DFT results

With DFT-r2SCAN, we obtain for a gold-on-calcium substitution in MgCaF4 [I41md, #109] (substitution level 1/4) a M_tot per cell of 1 μB and a maximum spin magnetic moment on a single atom of 0.678 μB.
With DFT-PBEsol, we obtain for InScO3 [R3c, #161] an isotropic shear modulus μ (Hill approximation) of 70.82 GPa, a Young's modulus E in the Hill approximation of 187.4 GPa, a C11 of 296.1 GPa, a C12 of 155.0 GPa and a C13 of 119.3 GPa.